- thermal ALD of TaSi2 on Si-terminated TaSi2(10-12) using TaCl5 and then SiH3Cl, doses: 10 Pa for 2 s then 100 Pa for 10 s, with 5 s purges: a mean-field microkinetic model on optB88-vdW//rev-vdW-DF2 (worse than guessing on published processes) (remark: this model missed its lab check; some by-products' volatility is assumed; saturation is unsure, as dense layers rebuild the surface; no growth of TaSi2; that may be false, as this functional puts deposition too far uphill) net Si growth per cycle (100 °C) 0.00 atoms/nm², net Ta growth per cycle (100 °C) 0.00 atoms/nm², net Si growth per cycle (200 °C) 0.00 atoms/nm², net Ta growth per cycle (200 °C) 0.00 atoms/nm²
- thermally driven ALD of TiSi2 on the silicon-terminated (021) plane of its C49 polymorph (cell edges b > c > a), dosing TiI4 and then Si3H8, doses: 10 Pa for 2 s then 100 Pa for 10 s, with 5 s purges: a mean-field microkinetic model on optB88-vdW//rev-vdW-DF2 (worse than guessing on published processes) (remark: this model missed its lab check; some by-products' volatility is assumed; no growth of TiSi2; that may be false, as this functional puts deposition too far uphill; not yet steady) net Si growth per cycle (100 °C) 0.00 atoms/nm², net Ti growth per cycle (100 °C) 0.00 atoms/nm²
- WSi2 film grown by thermal ALD from successive WCl6, SiCl4 and H2 exposures, in that order, on Si-terminated tetragonal-phase WSi2(112), doses: 10 Pa for 2 s then 100 Pa for 10 s then 100 Pa for 10 s, with 5 s purges: a mean-field microkinetic model on rev-vdW-DF2 (worse than guessing on published processes) (remark: this model missed its lab check; some by-products' volatility is assumed; saturation is unsure, as dense layers rebuild the surface; etching; that may be false, as this functional puts deposition too far uphill) net Si growth per cycle (400 °C) -1.3 atoms/nm², net W growth per cycle (400 °C) -0.64 atoms/nm²